Calculated properties

| Compound | System | Functional | Remark | O 1s binding energy shift in the initial-state approximation, relative to the O mean in the pristine film [eV] | ΔEB(O 1s, initial state) with respect to the same site in the defect-free cell [eV] |
|---|---|---|---|---|---|
| reduced-density amorphous InGaZnO4 (ρ = 5.53 g cm⁻³) | O atom (bonded to 2 In and 1 Zn; 3.96 Å from the defect) at an O vacancy holding one H (charge -1; as H on metal; the missing O was bonded to 3 In and 1 Zn; nearest metals In at 1.7 Å, Zn at 2.0 Å, In at 2.5 Å, In at 2.7 Å and In at 2.8 Å) | r2SCAN | not checked against measurements; a learned potential made the glass; it may ionize in a larger cell; metals trap two of the electrons, and in HSE06 such forms are almost never as stable as charge +1; without the cell's charged background, about 0.2 eV higher per unit of positive charge; with the core hole its sign may differ | -0.17 | -0.03 |